When the K$_\text{Ge}$ defect in Ge is calculated with DD-RSH-CAM (remark: an unsure finite-size correction; a charge may not be stable; not converged with the cell's size; unreliable, as a larger cell changes the relaxation energy greatly; this method missed its lab check on levels), the mean phonon energy (hole capture at charge -2) is 17 meV. When the Cr$_\text{B}$ defect in cubic BP is calculated with DD-RSH-CAM (remark: unreliable, as a larger cell changes the relaxation energy greatly; this method missed its lab check on levels), the mean phonon energy (electron capture at charge +1) is 36 meV. When the Co$_\text{Si}$ defect in zinc blende GeSi is calculated with DD-RSH-CAM (remark: may be too deep; unreliable, as a larger cell changes the relaxation energy greatly; this method missed its lab check on levels), the mean phonon energy (electron capture at charge 0) is 32 meV. When the Y$_\text{Si}$ defect in Ge1 Si3 in No. 115 (an ordered alloy, on the 2g site with 2 Si + 2 Ge neighbours at a mean 2.38 Å) is calculated with DD-RSH-CAM (remark: a charge may not be stable; unreliable, as a larger cell changes the relaxation energy greatly; this method missed its lab check on levels), the mean phonon energy (electron capture at charge 0) is 12 meV. When the Ba$_\text{Si}$ defect in Si is calculated with r²SCAN with HSE06 band edges (remark: not converged with the cell's size; unreliable, as a larger cell changes the relaxation energy greatly), the mean phonon energy (electron capture at charge +1) is 39 meV.